DFT results

| crystal | space group | system | functional | remark | result | experimental value |
|---|---|---|---|---|---|---|
| Zr2Fe | I4/mcm | +1% uniaxial strain along [100] | DFT (PBEsol) | - | lowest Γ-point phonon frequency excluding acoustic modes (imaginary reported as negative) 71.99 cm-1 | - |
| KBiGe₂P₄ | I4̄, no. 82 | - | PET-OMat-S (machine-learned potential) | - | atomic volume 25.1 Å³/atom | - |
| Cu7AuIn4 | P2/m | - | DFT-LDA | - | calculated energy band gap 0.00 eV | - |
| lead aluminum sulfide (PbAl₂S₄) | Cccm, no. 66 | -2% biaxial strain in the (001) plane | DFT (PBEsol) | - | atomic volume 21.9 Å³/atom | - |
| ordered Cs₀.₅K₀.₅YCdN₂ | I4̄2m, no. 121 | - | r2SCAN+rVV10 | - | conduction-band effective mass 0.25 m_e | - |
| VMnZn intermetallic | Ama2, no. 40 | - | DFT (PBEsol) | - | D(E) averaged from about 0.4 eV below to about 0.4 eV above E_F 0.876 states/eV per atom | - |
| fcc palladium | - | - | DFT-LDA | - | D(E) averaged from about 0.2 eV below to about 0.2 eV above E_F 2.058 states/eV per atom; ⟨v_F⟩ 3.113 10⁵ m/s; VRH shear modulus G 57.30 GPa; aggregate Young's modulus Y (VRH) 158.6 GPa; elastic constant C11 271.7 GPa; elastic constant C12 206.1 GPa | shear modulus = 50 GPa (fcc, 293 K), Young's modulus = 117 GPa (fcc), C11 = 234 GPa, C12 = 176 GPa (fcc, 298 K) |
| EuPd2Sn2 | P4/nmm | - | WC | doubtful | D(E) averaged from about 0.2 eV below to about 0.2 eV above E_F 0.975 states/eV per atom; spin polarisation of the electronic states near the Fermi level 52.90 % | - |
| ordered Ba₀.₅Sr₀.₅TiO₃ | Fm3̄m, no. 225 | - | DFT (PBE) | - | atomic volume 12.7 Å³/atom | - |
| ordered Si₀.₅Sn₀.₂₅Ge₀.₂₅ | P4̄m2, no. 115 | - | DFT-LDA | - | formation energy per atom 0.11 eV/atom | - |
| Ga₂NAs | P3m1, no. 156 | - | DFT (PBEsol) | - | atomic volume 16.6 Å³/atom | - |
| GeBi₂Te₄ | - | nanosheet, +2% uniaxial strain along a shortest lattice vector, other dimensions held | PW91 | - | conduction-band effective mass 0.12 m_e | - |